Simulation summary

1. Sc3Fe5B2 (space group P4/mbm): a learned potential, on a structure that the potential relaxed and DFT didn't volume of the MLFF-optimized structure without DFT optimization 12.62 Å³ per atom, MLIP formation energy (MLIP-relaxed structure, no DFT relaxation) -0.206 eV/atom, energy relative to competing phases from a machine-learning potential, on a geometry optimized with the potential but not with DFT 184 meV atom⁻¹
2. Fe2MoO6 (space group I4/mmm): GGA-PBE calculated E_g 0.90 eV